Computed values

Q: What does DD-PBE0 on HSE06 geometries give for the O_N-P_Si associate in β-Si₃N₄ in P6₃/m, #176 (charge -1, spin 1/2, on the N site with 3 Si at a mean 1.73 Å, about C1 symmetry, nucleus: Si with 4 N at 1.73 to 1.75 Å, 2.88 Å from the atom with the most spin) (remark: this charge is never the stable one; the isotropic part lacks core polarization)?
A: The ²⁹Si isotropic hf coupling (Axx + Ayy + Azz)/3 is -29.1 MHz and the anisotropic HF interaction constant b for ²⁹Si (defined by A∥ = a + 2b) is -2.09 MHz.

Q: What does DD-PBE0 on HSE06 geometries give for a B_C center in 3C-SiC in F4̄3m, #216 (3C polytype, charge 0, spin 1/2, about C1 symmetry, nucleus: Si with 3 C at 1.88 to 1.91 Å and 1 B at 1.93 Å, 1.93 Å from the atom with the most spin) (remark: the isotropic part lacks core polarization)?
A: The ²⁹Si isotropic hf coupling (Axx + Ayy + Azz)/3 is 11.1 MHz and the anisotropic HF interaction constant b for ²⁹Si (defined by A∥ = a + 2b) is -2.99 MHz.

Q: What does r2SCAN on HSE06 geometries give for Cr on Si's site in α-quartz SiO2 in P3221 (charge 0, spin 1, about C2 symmetry, nucleus: Si with 4 O at 1.61 to 1.62 Å, 3.13 Å from the atom with the most spin, mean of 2 alike, the lower in isotropic coupling's size of 2 such) (remark: the isotropic part lacks core polarization)?
A: The ²⁹Si isotropic hf coupling (Axx + Ayy + Azz)/3 is -5.39 MHz and the anisotropic HF interaction constant b for ²⁹Si (defined by A∥ = a + 2b) is -0.82 MHz.

Task: estimate the HSE06 result for the C_Si-S_Si associate in diamond cubic Si in Fd3̄m, #227 (charge +1, spin 1/2, about C3v symmetry, nucleus: Si with 4 Si at 2.36 Å, 7.19 Å from the atom with the most spin, mean of 3 alike) (remark: sensitive to the k-mesh; the isotropic part lacks core polarization).
Answer: ²⁹Si isotropic hf coupling (Axx + Ayy + Azz)/3 -3.51 MHz and anisotropic HF interaction constant b for ²⁹Si (defined by A∥ = a + 2b) -0.76 MHz

Q: What does DD-PBE0 on HSE06 geometries give for a v_Hf center in tetragonal HfSiO₄ in I4₁/amd, #141 (charge -1, spin 1/2, about C1 symmetry, nucleus: Si with 4 O at 1.61 to 1.69 Å, 1.69 Å from the atom with the most spin) (remark: this charge is never the stable one; the isotropic part lacks core polarization)?
A: The ²⁹Si isotropic hf coupling (Axx + Ayy + Azz)/3 is 33.0 MHz and the anisotropic HF interaction constant b for ²⁹Si (defined by A∥ = a + 2b) is -1.02 MHz.

Task: estimate the r2SCAN on HSE06 geometries result for the v_Si-Hᵢ associate in zinc blende SiGe (an ordered alloy, charge -1, spin 1, about C3v symmetry, nucleus: Si with 4 Ge at 2.40 to 2.43 Å, 2.43 Å from the atom with the most spin, mean of 6 alike) (remark: the isotropic part lacks core polarization).
Answer: ²⁹Si isotropic hf coupling (Axx + Ayy + Azz)/3 -16.0 MHz and anisotropic HF interaction constant b for ²⁹Si (defined by A∥ = a + 2b) -2.97 MHz

Q: What does PBEsol on HSE06 geometries give for the C_N-v_O associate in orthorhombic Si₂N₂O in Cmc2₁, #36 (charge +2, spin 1/2, about C1 symmetry, nucleus: Si with 1 O at 1.61 Å, 2 N at 1.70 to 1.75 Å and 1 C at 1.80 Å, 1.8 Å from the atom with the most spin) (remark: the isotropic part lacks core polarization)?
A: The ²⁹Si isotropic hf coupling (Axx + Ayy + Azz)/3 is 28.8 MHz and the anisotropic HF interaction constant b for ²⁹Si (defined by A∥ = a + 2b) is -1.25 MHz.